{"formula": "dissociation step *CH2NH2 → *CH2 + *NH2 on the (110) facet of CoSi2 terminated by both Co and Si", "xc": "harmonic transition-state theory on rev-vdW-DF2", "remark": "this method missed its lab check on barriers", "log10 kf(200 °C) in s⁻¹": 3.6, "log10 kf(300 °C) in s⁻¹": 5.3, "log10 kf(400 °C) in s⁻¹": 6.6, "log10(k_rev/s⁻¹) at 300 °C, per site at unit coverages": -3.1}
{"formula": "intermediate of the gas-phase abstraction MoI4 + CH3 → MoI3 + CH3I", "case": "quartet, with both the old and the new bonds, off the path", "xc": "PBE0-D3(BJ)//ωB97X-D3(BJ)", "remark": "not checked against measurements", "relative enthalpy ΔH at 298 K (isolated reactants taken as zero) [kJ/mol]": -51.2}
{"formula": "reaction CH3C(O)OOH(aq) + SiF3(Si(GeH3)2(SiH3))(aq) → CH3COOH(aq) + SiF3(OSi(GeH3)2(SiH3))(aq)", "case": "undissociated molecules at 1 mol/L in pure water, no explicit solvent", "xc": "PBE0-D3(BJ)/SMD//B3LYP-D4", "remark": "checked against only a few measurements", "ΔrG(25 °C) [kJ/mol]": -477.7}
{"formula": "InGaZnO4", "sg": "P2/m", "case": "W on In's site next to a vacancy of In, Ga and Zn ordered in rows, charge -1, spin 1/2, on the In site with 6 O at a mean 2.19 Å and the In site with 6 O at a mean 2.19 Å, about C1 symmetry, nucleus: O with 1 W at 2.03 Å, 1 Zn at 2.03 Å and 2 In at 2.21 to 2.27 Å, 2.03 Å from the atom with the most spin", "xc": "HSE06", "remark": "sensitive to the k-mesh", "isotropic ¹⁷O hyperfine constant A_iso [MHz]": -1.24, "anisotropic ¹⁷O hyperfine coupling constant b (A∥ = a + 2b) [MHz]": -5.97, "¹⁷O NQCC [MHz]": -1.05, "EFG asymmetry parameter η": 0.28, "net spin within the atom's Voronoi cell [electrons]": 0.049, "PAW-sphere p spin population of the atom [electrons]": 0.015}
{"formula": "HfO2(-111) (monoclinic, hydroxylated, terminal OH 2.3/nm², bridging OH 2.3/nm²)", "case": "band of the bend of OH bonded to Hf and Mo (mixed with the Hf-O stretch of OH bonded to Hf and Mo; the lower in wavenumber of 2 such; one mode per cell) at the reacting site after the step O-MoF5* + H2O → O-MoF4(OH)* + HF (earlier: MoF6 binds at O-H and loses F as HF), 1.3 nm² cell", "xc": "r²SCAN+rVV10", "remark": "other bonds also changed, which the equation doesn't show; the product may have lower forms; less sure, as it couples to atoms that were held", "portion of the band attributable to the stated motion [%]": 31}
{"formula": "amorphous Ga-Zn-O with Ga:Zn = 1:2", "case": "Ga atom (bonded to 4 O; 3.80 Å from the defect) at interstitial H (charge -1; as a hydroxyl; nearest metals Zn at 2.5 Å, Ga at 2.5 Å, Zn at 2.6 Å, Zn at 2.7 Å and Zn at 3.0 Å)", "xc": "r²SCAN", "remark": "not checked against measurements; a learned potential made the glass; metals trap two of the electrons, and in HSE06 such forms are almost never as stable as charge +1; includes a lasting rearrangement of the glass; without the cell's charged background, about 0.2 eV higher per unit of positive charge; with the core hole its sign may differ", "ΔEB(Ga 1s, initial state) with respect to the pristine-film Ga average [eV]": -0.17, "Ga 1s binding energy shift without final-state effects, relative to the same atom in the absence of the defect [eV]": 0.02}
{"formula": "0.25 ML O(hcp)/Ru(0001)-(2×2)", "case": "C atom (bonded to 3 C and Hf; one of 2 alike) of intact adsorbed Hf(MeCp)2Me(OMe), coverage 0.57 per nm²", "xc": "PBEsol ΔSCF on r²SCAN+rVV10 geometries", "remark": "its lab check passed, but had no case like this; at best metastable, as a reacted form is lower", "C 1s binding energy (referenced to the Fermi level, calibrated to one measured line) [eV]": 284.72}
{"formula": "the aqueous oxidation of the Si-Ge bond of SiF3-Ge(GeH3)3 (a cluster model of SiGe) by HO2⁻", "case": "3 further explicit waters, etchant at 1 mol/L, multistep oxidation", "xc": "ωB97M-V/SMD//B3LYP-D4", "remark": "this method missed its lab check; no saddle was found, so a constrained structure stands in for it", "first transition-state free energy referenced to the reactants at infinite separation (silicon–oxygen bond formation, 25 °C) [kJ/mol]": 24.8}
{"formula": "single Re atom on freestanding h-BN monolayer with a 21.8° tilt grain boundary of pentagon-heptagon (5-7) pairs containing N-N bonds", "xc": "rev-vdW-DF2 on r²SCAN+rVV10 geometries", "remark": "the same calculation in r2SCAN+rVV10 missed its lab check", "Eb at the lowest-energy site, relative to the free atom (positive = bound) [eV]": 2.41, "ΔE_min (ref. adatom on pristine sheet) [eV]": -2.22}
{"formula": "wurtzite InN", "sg": "P63mc, No. 186", "case": "vanadium atom occupying an In lattice site, charge +2, no free-carrier scattering, averaged over directions", "xc": "HSE06 (partly with r²SCAN force constants) + T-matrix and Boltzmann transport", "remark": "the same calculation in r2SCAN missed its lab check on dopants that give free carriers; the defect's scattering is probably a little low; the change in the bonds probably reaches beyond the atoms calculated; from a small supercell, whose images affect the defect strongly", "defect concentration for a 10% reduction in lattice thermal conductivity at 300 K [cm⁻³]": 4.2e+18, "defect concentration for a 50% reduction in lattice thermal conductivity at 300 K [cm⁻³]": 8.9e+19}
{"formula": "pristine Pt(111)", "case": "ordered monolayer of the phosphonic acid C12H11O3P (R-PO(OH)2 → RPO3H* + ½ H2, R = biphenyl-4-yl), 5 molecules per nm², 2 per cell", "xc": "rev-vdW-DF2", "remark": "not checked against measurements; includes a rearrangement of the surface", "reaction energy per molecule relative to the uncoated surface and gas-phase molecules (negative = favorable) [eV]": -1.39, "SAM formation energy per area vs the unfunctionalized surface and gas-phase precursor (favorable when negative) [eV/nm²]": -7.0}
{"formula": "Al(C2H5)Cl adsorbed on the Al/Cu-terminated (101) surface of θ-CuAl2", "xc": "rev-vdW-DF2", "remark": "this method missed its lab check", "formation energy ΔEf with respect to solid aluminum and gaseous CH4, HCl and H2 [eV]": -0.65}
{"formula": "amorphous Ga-Zn oxide (Ga:Zn = 2:1)", "case": "O atom (bonded to 2 Ga and 2 Zn; 3.64 Å from the defect) at interstitial H (charge -1; as a hydroxyl; nearest metals Ga at 2.5 Å, Zn at 2.5 Å, Ga at 2.5 Å, Ga at 2.7 Å and Ga at 2.8 Å)", "xc": "r²SCAN", "remark": "such values missed their lab check; a learned potential made the glass; metals trap two of the electrons", "NQCC C_Q for ¹⁷O [MHz]": 2.66, "EFG asymmetry parameter η": 0.47}
{"formula": "acid hydrolysis of the Al–N bond in the AlN cluster model Al(OH)2(H2O)-NHAl(OH)2(H2O) by aqueous H3O⁺", "case": "3 further explicit waters, etchant at 1 mol/L, hydrolysis", "xc": "r²SCAN-D4/SMD//B3LYP-D4", "remark": "this method missed its lab check; includes the metal's uptake of water; the metal may hold too few waters; forms with a further bridge, which can be much lower, were left out", "ΔG of the product complex vs. separated reactants (25 °C) [kJ/mol]": -98.6}
{"formula": "amorphous Al2O3/amorphous InGaZn4O7 heterostructure", "case": "O atom (bonded to 2 Al at 1.77 to 1.79 Å and 1 In at 2.09 Å; bonded to the added In; 0.1 Å into the amorphous Al2O3 from the interface) at In on Al's site (charge 0; 0.9 Å into the amorphous Al2O3 from the interface) in a stack", "xc": "r²SCAN ΔSCF on HSE06 geometries", "remark": "atoms' shifts narrowly missed their lab check; one small model of the interface", "O 1s binding energy shift relative to the average inside the defect-free amorphous Al2O3 [eV]": 0.60}
{"formula": "substrate-free GeO2 film (tetragonal rutile, P42/mnm) with (110) orientation and 6 layers of cations", "case": "2×1 cell, bare, doped with 2 La for Ge and 1 O vacancy per 36 Å² cell, dopants in the second cation layer", "xc": "one-shot HSE06 on r²SCAN+rVV10 orbitals and geometries", "remark": "the same calculation in r2SCAN+rVV10 missed its lab check", "relative energy of La at this site vs. the film center (negative if more stable here) [eV per La]": -0.168}
{"formula": "unsupported (001) nanosheet comprising 6 cationic layers of m-ZrO2 (P21/c)", "case": "2×1 cell, bare, doped with 1 Ti for Zr per 54 Å² cell, dopants in the second cation layer", "xc": "one-shot HSE06 on r²SCAN+rVV10 orbitals and geometries", "remark": "not checked against measurements", "dissolution energy of rutile TiO2 with displaced host cations forming monoclinic ZrO2 [eV per Ti]": 0.025}
{"formula": "the fifth transition state in the aqueous cleavage of the Si-N bond of Si(NH2)2(OH)-N(SiH3)2 (a cluster model of silicon nitride) by HF with H3PO4", "case": "3 further explicit waters, etchant at 1 mol/L, its parts already together, associative path; at this point: Si-O forms", "xc": "B3LYP-D4/C-PCM", "Si-N bond distance (bond to the leaving group) [Å]": 1.750, "imaginary-mode frequency νi (magnitude) [cm^-1]": 43, "forming Si–O bond distance [Å]": 2.638, "angle between the incoming and leaving groups at the reaction center [°]": 175}
{"formula": "Ge(100)-(2×1), with one OH and one H on each dimer, and every OH on the same side of the row", "case": "gain peak (mostly the O-H stretch of OH bonded to Ge) in the infrared difference spectrum (after less before, reacting groups only, field normal to the surface, 20 cm-1 line width) of the step O-H* + HfCl4 → O-HfCl3* + HCl, 1.3 nm² cell", "xc": "r²SCAN+rVV10", "remark": "the product may have lower forms", "harm. freq. [cm^-1]": 3778}
{"formula": "F-for-O substitution in amorphous In-Ga oxide with 3 In to every 1 Ga", "case": "at an O site originally bonded to In at 2.15 Å, In at 2.16 Å, In at 2.17 Å, In at 2.21 Å", "xc": "HSE06 (relaxed in HSE06)", "remark": "a learned potential made the glass; not checked against measurements; one site in one model", "Fermi level, counted upwards from the conduction band minimum, at which the ion takes two electrons and parts into a neutral O vacancy and a distant ion (charge +1) [eV]": 0.92}
{"formula": "(101)-oriented alpha-cristobalite SiO2 with 4.9 Q3 Si-OH surface sites per nm²", "case": "band of the O-H stretch of OH bonded to Si (one mode per cell) at the reacting site after the step O-H* + Hf(OiPr)4 → O-Hf(OiPr)3* + iPrOH, 1.6 nm² cell", "xc": "rev-vdW-DF2", "remark": "the product may have lower forms", "⟨d⟩ of the stretching bonds [Å]": 0.973}
{"formula": "product complex for the gas-phase ligand-exchange reaction GaF3 + BBr3 → GaBrF2 + BBr2F", "case": "singlet", "xc": "PW6B95-D3(BJ)//ωB97X-D3(BJ)", "remark": "not checked against measurements", "relative enthalpy ΔH at 298 K (isolated reactants taken as zero) [kJ/mol]": -136.8}
{"formula": "pristine W(110)", "case": "Br atom (bonded to H, and to 2 W of the surface) of intact adsorbed HBr, coverage 0.88 per nm²", "xc": "r²SCAN ΔSCF on r²SCAN+rVV10 geometries", "remark": "not checked against measurements; at best metastable, as a reacted form is lower", "BE(Br 3d5/2) + Φ(adsorbate-free surface) − BE(Br 3d5/2, Br bonded to H in HBr gas) [eV]": -1.42, "Br 3d5/2 BE shift, initial-state part (adsorbate-free surface WF added, reference: Br bonded to H in gas-phase HBr) [eV]": 2.58, "Br 3d5/2 BE shift due to final-state effects, referenced to Br bound to H in HBr vapor (WF of the adsorbate-free surface added to the BE) [eV]": -4.00}
{"formula": "gas-phase reaction of WOF4 with SiH3N(CH3)2 to give WO(N(CH3)2)F3 and SiH3F", "xc": "transition-state theory with Eckart tunneling on ωB97M-V//ωB97X-D3(BJ) (ωB97X-V for some structures)", "remark": "not checked against measurements; overstated, as the saddle lies below the reactants", "log10 of the reaction efficiency k/k_coll at 100 °C in the high-pressure limit": -3.0, "log10 of the reaction efficiency k/k_coll at 200 °C in the high-pressure limit": -3.7, "log10 of the reaction efficiency k/k_coll at 300 °C in the high-pressure limit": -4.2, "log10 of the reaction efficiency k/k_coll at 400 °C in the high-pressure limit": -4.5}